Simulation summary

crystal, symmetry, system, functional, remark, result
gaseous InCl(OH2), -, name: aquachloroindium, ωB97X-D3(BJ), -, In-Cl internuclear distance 2.467 Å; In-O internuclear distance 2.678 Å; Cl-In-O bond angle 73 deg
(101) facet of SiO2 (α-cristobalite) terminated by NH2 at an areal density of 4.9 nm⁻², -, "band of the wag of NH2 bonded to Hf and Si (the higher in wavenumber of 2 such; one mode per cell) at the reacting site after the step N-H* + HfCl4 → N-HfCl3* + HCl, slab model with a cell area of 1.6 nm²", r²SCAN+rVV10, such values missed their lab check in r2SCAN+rVV10; one of several forms of this termination; the product may have lower forms, harmonic vibrational wavenumber ν̃ 966 cm^-1
Al(Me-AMD)(CH3)2 adsorbed on Al/Ir-terminated IrAl(110), -, "Me-amd: N,N'-dimethylacetamidinate", rev-vdW-DF2, this method missed its lab check, "adsorption energy E_ads (negative = bound) -1.98 eV; formation energy ΔE_f with respect to solid aluminum and gaseous CH4, NH3 and H2 2.61 eV"
monoclinic HfO2, P21/c, "Au interstitial, spin-polarized, total moment 0 μB at charge state +3 and 1 μB at charge state +2", r²SCAN + one-dimensional multiphonon theory with HSE06 coupling, "one charge is never the lowest (negative U); the host also self-traps holes; the repulsion is overstated; such values missed their lab check badly, and real capture can be far faster", "hole trapping cross-section at 300 K, direct multiphonon mechanism, trap charge +2 before capture 3.4e-21 cm²"
H-terminated Ge(111) (one H per surface Ge atom), -, "etch step (*Ge)3GeH + HCl(g) → (*Ge)2GeHCl + *GeH (HCl breaking the Ge-Ge back bond), lateral cell size: 1.25 nm²", rev-vdW-DF2//r²SCAN+rVV10, r2SCAN+rVV10 missed its lab check on barriers, "intrinsic activation barrier (referenced to the adsorbed reactants) 1.63 eV; ΔE‡ measured from the separated reactants 1.48 eV; back-reaction barrier 1.13 eV; E_a,overall (largest value of later-state energy minus earlier-state energy) 1.63 eV"
the gas-phase dissociative ionization e⁻ + GaCl2(PH3) → GaCl(PH3) + Cl⁺ + 2 e⁻, -, -, CCSD(T)//ωB97X-D3(BJ), not checked against measurements, "E_th (thermochemical, 0 K) 15.18 eV"
amorphous InGaZnO4, -, "In atom (bonded to 6 O at 2.09 to 2.34 Å), defect-free, quenched sample 6", DFT-r2SCAN, "such values missed their lab check, which had only other elements; a learned potential made the glass", QCC C_Q for In-115 -182 MHz; electric-field-gradient (EFG) asymmetry η 0.56
"O_i at the asymmetric 64° GB (8 -9 1 12)/(3 2 -5 -18), hcp Ru", -, "159 sites prescreened with a machine-learned potential, this one at rank 64 from the most stable, 0.8 solute atoms per square nanometre", r²SCAN + Landauer transport, this method missed its lab check on pure metals' clean boundaries, increase in resistance-area product over the clean boundary -0.005 fΩ m²; specific resistance (resistance × area) 0.687 fΩ m²; R̄ (incident from (8 -9 1 12) grain) 53.3 %; R̄ (incident from (3 2 -5 -18) grain) 55.2 %; Landauer G/A 0.7900 ×10¹⁵ S/m²
diamond cubic Si, Fd-3m, "F interstitial next to substitutional S, charge +1, C1 symmetry, local vibrational mode: the only one, mainly a stretch of Si-F", HSE06 at r²SCAN's lattice, -, harmonic wavenumber for a supercell of 64 lattice sites with single-k-point sampling 840 cm^-1
non-crystalline HfF4, -, "reaction Hf* + 4 F* + Hacac(g) → Hf vacancy + HfF3(acac)(g) + HF(g) at a top Hf atom (originally bonded to 6 F), in-plane supercell area: 1.39 nm2", HSE06-D3(BJ)//r²SCAN+rVV10, r2SCAN+rVV10 missed its lab check on which materials etch; one site of one small amorphous model, total reaction energy per atom removed 2.43 eV
hydroxylated m-ZrO2(-111) slab carrying 4.5 bridging OH per nm², -, "reaction O-H* + HfI4 → O-HfI3* + HI, 10 Pa gas pressure, 1.33 nm² cell", transition-state theory on HSE06-D3(BJ)//r²SCAN+rVV10, not checked against measurements; other bonds change too, "Arrhenius activation energy for desorption of the gaseous product at 250 °C 0.66 eV; 250 °C desorption rate constant of the gaseous product, as log10(k/s⁻¹) 8.8"
body-centered tetragonal In, -, -, PBEsol + Boltzmann transport, -, "ρ_a(295 K), phonon-limited 7.01 μΩ cm; ρ_c(295 K), phonon-limited 7.08 μΩ cm; direction-averaged phonon-limited resistivity at 295 K 7.04 μΩ cm"